DFT results

pentatitanium trisilicide (Ti5Si3) in #193, (10-10) facet, outer planes as cut: Ti2/Si2/Si2/Ti2 at depths of 0.0/0.4/1.8/2.1 Å | optB88-vdW//rev-vdW-DF2 (remark: not checked against measurements) | work function φ 4.1 eV; vs experimental value: Ti5Si3 (P63/mcm): work function = 3.71 eV
amorphous InGaZnO4 (cooled at 3 K/ps), In atom (bonded to 6 O at 2.06 to 2.45 Å), defect-free, quenched sample 1 | r²SCAN with semicore states (remark: such values missed their lab check, which had only other elements; a learned potential made the glass; the sign means little, as η is near 1) | indium-115 quadrupolar coupling C_Q 192 MHz
gaseous Ti(NH2)3(NMe2), name: triamido(dimethylamido)titanium | binary-encounter-Bethe (BEB) theory on Hartree-Fock orbitals with an ωB97M-V threshold (remark: not checked against measurements; Hartree-Fock's electronic state may differ from DFT's) | ionization rate constant Kiz for Maxwellian electrons at Te = 2 eV 6.4e-16 m³/s | ionization rate constant Kiz for Maxwellian electrons at Te = 3 eV 4.4e-15 m³/s | ionization rate constant Kiz for Maxwellian electrons at Te = 5 eV 2.6e-14 m³/s | ionization rate constant Kiz for Maxwellian electrons at Te = 10 eV 1.3e-13 m³/s
3C-silicon carbide in #216, Mg replacing C | DD-RSH-CAM (remark: this charge state isn't settled) | shortest Mg–C separation, defect charge +4 2.13 Å | off-centre displacement of the Mg atom at charge +4 1.31 Å | shortest Mg–C separation, defect charge +3 2.14 Å | off-centre displacement of the Mg atom at charge +3 1.29 Å | shortest Mg–C separation, defect charge +1 2.14 Å | off-centre displacement of the Mg atom at charge +1 1.27 Å
SiHBr adsorbed on Si/Ti-terminated C54-TiSi2(131) (axes a < b < c) | rev-vdW-DF2 (remark: some starts fell apart, so it may be short-lived) | shortest Si_ads–Si_surf distance 2.33 Å | nearest-neighbour Si_ads–Ti_surf distance 2.62 Å | nearest-neighbour H_ads–Ti_surf distance 2.05 Å | nearest-neighbour Br_ads–Ti_surf distance 2.73 Å | adsorbate Si–H bond length 1.62 Å | adsorbate Si–Br bond length 2.41 Å
perovskite SrTiO3 with 1 Ge for Ti in 8 formula units, stress-free, space group R-3 | r²SCAN+rVV10 (remark: not checked against measurements; its symmetry isn't settled) | normalized projection of the VBM onto O atoms 0.98 | Ti contribution to the conduction band minimum 0.95
amorphous HfF4, ligand transfer F* + SiCl2(CH3)2 → Cl* + SiFCl(CH3)2, which hands Cl to a top Hf atom (originally bonded to 6 F), 1.39 nm² cell | r²SCAN+rVV10 (remark: one site of one small amorphous model) | ZPE correction to Ea (from the adsorbed state) -0.01 eV | zero-point energy correction to the transition-state energy, relative to the separated reactants 0.03 eV | ZPVE correction to the adsorption energy before reaction 0.04 eV | zero-point energy correction to the reaction energy, from separated reactants to separated products 0.01 eV
P-doped Si3Ge (P-4m2, 6.25% of Ge sites substituted, 7.5×10²⁰ cm⁻³), ordered alloy phase, periodic dopants in the neutral charge state, undoped r2SCAN lattice vectors, spin-orbit effects omitted | HSE06 on r²SCAN geometries (remark: not checked against measurements; the sampled k-points may miss some valleys) | Fermi energy measured from the bottom of the conduction band 0.420 eV
free-standing TiO2(100) thin film (rutile, P42/mnm, 6 cation layers), 2×2 surface supercell (54 Å²), each surface carrying 2 additional O as peroxo species | r²SCAN+rVV10 (remark: not checked against measurements; rough) | triplet energy relative to the singlet 2.7 eV
alpha-Al2O3 in R-3c, interstitial C, charge +1, spin 1/2, about C1 symmetry, nucleus: O with 1 C at 1.45 Å and 3 Al at 1.94 to 2.08 Å, 1.45 Å from the atom with the most spin | HSE06 (remark: this charge is never the stable one) | PAW-sphere p spin population of the atom 0.023 electrons
a-InGaZnO (In:Ga:Zn = 5:1:6), O atom (neighbours Zn at 1.91 Å (which has 4 O), In at 2.06 Å (5 O), In at 2.20 Å (6 O), Zn at 2.26 Å (5 O)), quenched, defect-free, sample ID 2 | LAK ΔSCF on r²SCAN geometries (remark: not checked against measurements; a learned potential made the glass) | O 1s core-level shift (CLS) from the mean O binding energy in the pristine film -0.31 eV
reaction 1/2 [IrCl3]2(g) + 3/4 N2H4(g) → Ir(s) + 3/4 N2(g) + 3 HCl(g) | RPBE//rev-vdW-DF2 (remark: this method missed its lab check, putting depositions too far uphill) | reaction energy without zero-point or thermal corrections -2.13 eV | reaction Gibbs energy at 200 °C with all gaseous species at partial pressures of 1 bar -4.07 eV | reaction Gibbs energy at 300 °C with all gaseous species at partial pressures of 1 bar -4.40 eV | reaction Gibbs energy at 400 °C with all gaseous species at partial pressures of 1 bar -4.73 eV
a-Si:H with 10 at.% H (H12Si108 model), reaction Si-Si + H2O → Si-OH + H-Si of one molecule with one Si-Si bond, at one 2.45 Å bond picked for a low transition state, with the attacked Si bonded to 1 H and 3 Si, and the leaving Si to 4 Si at angles of 109°, 119° and 122° to the bond | r²SCAN+rVV10 (remark: a learned potential made the glass; some cells of the glass have a lower form; includes a settling of the glass itself) | ZPE correction to the reaction energy (from the gas-phase molecule and pristine glass) -0.01 eV
β-ZrF4(-111), reaction Zr* + 4 F* + 3 Sn(acac)2(g) → Zr vacancy + ZrF(acac)3(g) + 3 SnF(acac)(g) at a top Zr atom (originally bonded to 6 F), 1.80 nm² cell | ωB97M-V//r²SCAN+rVV10 (remark: r2SCAN+rVV10 missed its lab check on which materials etch) | total reaction energy per atom removed 1.89 eV
GaN(10-10), with one F on each top Ga and one H on each top N, band of the Ga-F stretch of F bonded to Ga (6 modes per cell), lateral cell size 1.0 nm² | PBEsol | mean bond length ⟨r⟩ of the stretching bonds 1.781 Å
H-passivated Si(100)-2×1 with each dimer atom bonded to one H, reaction Si-H* + MoOCl4 → Si-Cl* + MoHOCl3, lateral cell area: 1.18 nm² | rev-vdW-DF2//r²SCAN+rVV10 (remark: r2SCAN+rVV10 missed its lab check on barriers; an electron probably moves on adsorption) | ETS − EIS, with the adsorbed state as initial state (IS) 0.82 eV
gaseous WH2F2, name: difluorodihydridotungsten | binary-encounter-Bethe (BEB) theory on Hartree-Fock orbitals with an ωB97M-V threshold (remark: not checked against measurements; Hartree-Fock's electronic state may differ from DFT's; a ground state's spin is unsure) | total electron-impact ionization cross section at 70 eV 6.86 Å² | total electron-impact ionization cross section at 100 eV 7.02 Å² | total electron-impact ionization cross section at 200 eV 6.06 Å² | total electron-impact ionization cross section at 500 eV 3.83 Å² | total electron-impact ionization cross section at 1000 eV 2.40 Å²
the aqueous oxidation of the Si-C bond of Si(OSiH3)3-CH3 (a cluster model of a low-k organosilicate) by H2O2 with F⁻, 3 further explicit waters, etchant at 1 mol/L, its parts already together, multistep oxidation | r²SCAN-D4/SMD//B3LYP-D4 (remark: this method missed its lab check; the change with temperature is unreliable) | common logarithm of the transition-state theory (TST) rate per bond per second with 1 molar pre-associated etchant at 80 °C -4.0
amorphous In-Zn-O with In:Zn = 1:1, H atom (neighbours In at 1.96 Å (which has 5 O), In at 2.01 Å (5 O), In at 2.39 Å (5 O); nearest O at 2.57 and 2.76 Å) at an O vacancy holding two H (charge +2; as one H on metal and a hydroxyl; the missing O was bonded to 4 In; nearest metals In at 2.0 Å, In at 2.1 Å, In at 2.4 Å, In at 2.6 Å and In at 3.5 Å) | r²SCAN (remark: such values missed their lab check, which had only other elements; a learned potential made the glass) | ²H quadrupole coupling constant C_Q 0.045 MHz | electric field gradient asymmetry parameter 0.34
bare Ru(0001), reaction MoO2Cl2 → MoO2Cl* + Cl* at a full inhibitor layer of butanal (bound by butanal → C4H7O* + ½ H2; 3.8 per nm²), less one molecule per cell,, 1.57 nm² cell | r²SCAN+rVV10 (remark: not checked against measurements; the inhibitors move aside, over an unknown barrier) | energy of the adsorbed products relative to the separated reactants -2.90 eV
beta-Ga2O3 in C2/m, Sb on Ga's site, on the 4i site with 6 O neighbours at a mean 2.00 Å | HSE06 (remark: the host's gap may be too narrow) | (2+/0) defect level above the top of the valence band 3.56 eV | (2+/0) defect level below the bottom of the conduction band 0.67 eV
aq. HO2⁻ oxidation of Ge(SiH3)(OH)2-SiH3 (Ge-Si bond, cluster model for SiGe), 3 additional explicit water molecules, 1 M etchant, stepwise oxidation | ωB97M-V/C-PCM//B3LYP-D4 (remark: this method missed its lab check; no saddle was found, so a constrained structure stands in for it) | ΔG‡(TS1) vs. separated reactants (Ge–O formation, 25 °C) 19.9 kJ mol⁻¹
carbon (C) in #227, (111) facet, 18.5 Å slab model cut between planes separated by 1.54 Å, atomic positions optimized in a (1×1) cell | r²SCAN (remark: on a k-mesh that may miss the band edges) | theoretical slab band gap including surface states 1.40 eV
CH3CHCHCH2 adsorbed on the Mo (110) facet | rev-vdW-DF2 | nearest-neighbour C_ads–Mo_surf distance 2.19 Å | nearest-neighbour H_ads–Mo_surf distance 2.07 Å | longest carbon-hydrogen bond length in the adsorbate 1.15 Å | d_max(C-C) within the adsorbate 1.52 Å
H-covered GaP(001)-2×2, reaction Ga(CH3)3(g) + H* → Ga(CH3)2* + CH4(g) (exchange with a surface group; the molecule's C atom bonds to the surface group's H atom, and the rest of the molecule stays on the surface) at a surface P atom, one H per dimer, 1.18 nm² cell | RPBE//r²SCAN+rVV10 (remark: not checked against measurements) | adsorption energy before reaction (negative if bound) 0.10 eV | reaction energy with both reactants and products at infinite separation -0.39 eV | reaction energy to the adsorbed product state, referenced to the separated reactants, before desorption -0.25 eV | desorption energy of the gaseous product -0.14 eV
(-111) face of bare monoclinic ZrO2, ordered monolayer of the thiol C11H24S (R-SH → RS* + H*, R = undecyl, H* on a surface anion), 4.51 molecules per square nanometre, with 2 in the computational cell | rev-vdW-DF2 (remark: this kind of calculation missed its lab check; such tilts were far too large; protons moved, so the layer isn't quite the equation's product) | average tail tilt angle from the surface normal 41.5 deg
NH2-functionalized (101) face of α-cristobalite SiO2 (4.9 groups/nm²), band of the C-H stretch of CH3 bonded to N (mixed with the antisymmetric C-H stretch of CH3 bonded to C; the higher in wavenumber of 2 such; 2 modes per cell) at the reacting site after the step N-H* + Hf(NEtMe)4 → N-Hf(NEtMe)3* + HNEtMe, lateral cell size 1.6 nm² | PBEsol (remark: not checked against measurements; one of several forms of this termination; the product may have lower forms; rough, from few k-points) | IR band intensity per simulation cell (sum over both field directions parallel to the surface) 14 km/mol
tantalum-doped tetragonal ZrO2 (P42/nmc), 12.5% of cation sites occupied by Ta, with compensating vacancies on 3.12% of cation sites, stress-free, Zr27Ta4O64 SQS supercell, one configuration | LDA (remark: the same calculation in r2SCAN+rVV10 missed its lab check; the tetragonal cell is distorted, and is tetragonal only on average) | average low-frequency dielectric constant at constant strain 37.2 | lowest principal low-frequency permittivity at constant strain, electronic plus ionic 25.0 | intermediate principal component of the static permittivity tensor (clamped) 41.6 | highest principal static k value at fixed strain 44.9
the gas-phase reaction Mo(EtCp)(CO)2(NO) + H2 → MoH(CO)2(NO) + EtCpH | r²SCAN-D4//PBE0-D3(BJ) (remark: not checked against measurements; the saddle lies below the separated products; oxidative addition wasn't searched) | enthalpy of activation at 298 K (one step, relative to separated reactants) 225.0 kJ mol⁻¹
unimolecular decomposition of GeHI2(g) to GeHI(g) and I(g) | r²SCAN-D4//ωB97X-D3(BJ) (remark: not checked against measurements) | bond strength (BDE, 0 K) 1.65 eV
gaseous Nb(SiH3)Cl4, name: tetrachloro(silyl)niobium | ωB97X-D3(BJ) | zero-point energy 0.843 eV
H-terminated Si0.75Ge0.25(001)-(2×1), pseudomorphically strained to Si (−1.0%), reaction H* + H* → H2(g) (recombinative desorption) at the two atoms of one dimer (Ge-H and Ge-H), 2.36 nm² slab cell | transition-state theory on HSE06-D3(BJ)//r²SCAN+rVV10 (remark: r2SCAN+rVV10 missed its lab check on barriers; one random arrangement of the alloy) | log10 of the rate constant in s⁻¹ at 400 °C -2.9 | log10 of the rate constant in s⁻¹ at 600 °C 0.9 | log10 of the rate constant in s⁻¹ at 800 °C 3.3 | log10 of the rate constant in s⁻¹ at 1000 °C 5.0